Simulation summary

compound  system  functional  remark  surface stress fxx (x along the 5.04 Å cell edge, tensile > 0) [N/m]  surface stress in the in-plane direction orthogonal to the 5.04 Å edge of the surface cell (positive values tensile) [N/m]  absolute value of the shear surface stress τxy with x parallel to the 5.04 Å lattice vector [N/m]
t-HfO2 (112) slab in vacuum (P42/nmc, 8 cation layers)  indexed in a 3.6 × 3.6 × 5.2 Å basis, double-sided HF adsorption, 3 per side per 36 Å² cell  r²SCAN+rVV10  not checked against measurements; it may have no barrier to the lower form; only metastable  -0.93  0.56  0.03
freestanding (001)-oriented Hf0.5Zr0.5O2 thin film 6 cation layers thick, cut from the ferroelectric orthorhombic Pca2_1 phase  polar along c, Hf and Zr ordered in alternate layers, positive face carrying 1 extra NH2⁻ and negative face 1 extra H⁺ per 26 Å²  r²SCAN+rVV10  not checked against measurements  1.76  -0.76  1.53